{"formula": "α-quartz germania", "sg": "P3_121, No. 152", "case": "oxygen divacancy, charge +1, spin 1/2, about C1 symmetry, nucleus: Ge with 4 O at 1.70 to 1.92 Å, part of the defect, 4.74 Å from the atom with the most spin", "xc": "DD-PBE0 on HSE06 geometries", "remark": "this charge is never the stable one", "⁷³Ge quadrupolar coupling constant [MHz]": -67.0, "N↑ − N↓ in the atom's Voronoi cell [electrons]": 0.000}
{"formula": "β-silicon nitride", "sg": "P6_3/m, No. 176", "case": "Ge incorporated on the Si sublattice neighboring O incorporated on the N sublattice, charge 0, spin 1/2, on the N site with 3 Si at a mean 1.73 Å, about Cs symmetry, nucleus: Ge with 3 N at 1.84 to 1.86 Å, part of the defect and with the most spin", "xc": "DD-PBE0 on HSE06 geometries", "remark": "this charge is never the stable one", "⁷³Ge quadrupolar coupling constant [MHz]": 6.47, "N↑ − N↓ in the atom's Voronoi cell [electrons]": 0.527}